First-principles data

Formula; Symmetry; Functional; Density of states N(E) averaged over approximately EF ± 0.2 eV [states/eV per atom]; Mean carrier speed at the Fermi energy [10⁵ m/s]
Bi2YLa; R-3m; r2SCAN+SOC; 0.151; 6.098
ZnCuBa2; R3m; HSE06; 0.725; 4.673